{"formula": "single Sn atom adsorbed at a close-packed step of Ag(100)", "xc": "PBEsol", "step-foot site energy referenced to the terrace [eV]": -0.300}
{"formula": "single Ru adatom at a square-microfaceted A step of Ru(0001) whose edge has Si in every third site", "xc": "r2SCAN+rVV10", "remark": "functionals disagree on its spin; the slab's magnetism may be an artefact; the added element's arrangement is assumed", "step-foot site energy referenced to the terrace [eV]": -1.153}
{"formula": "single adatom of Ir at a step of type A (square microfacet) on Pd(111)", "xc": "RPBE", "remark": "the adatom is metastable, as it's lower once it enters or rearranges the surface; functionals disagree on its spin; the slab's magnetism may be an artefact", "step-foot site energy referenced to the terrace [eV]": -1.122}
{"formula": "single Pd atom adsorbed at a close-packed step of Ir(100)", "xc": "PBEsol", "step-foot site energy referenced to the terrace [eV]": -0.299}
{"formula": "a single Al adatom at a B step (with a triangular microfacet) of Zn(0001)", "xc": "PBEsol", "remark": "the adatom is metastable, as it's lower once it enters or rearranges the surface", "step-foot site energy referenced to the terrace [eV]": -0.689}
{"formula": "individual Ni adatom at the Hf(0001) B-step with triangular microfacets", "xc": "RPBE", "remark": "the program warned about an electronic state", "step-foot site energy referenced to the terrace [eV]": -0.366}
{"formula": "individual Ag adatom at the Zr(0001) B-step with triangular microfacets", "xc": "PBEsol", "step-foot site energy referenced to the terrace [eV]": -0.324}
{"formula": "single Pt atom adsorbed at a close-packed step of V(110)", "xc": "PBEsol", "step-foot site energy referenced to the terrace [eV]": -0.591}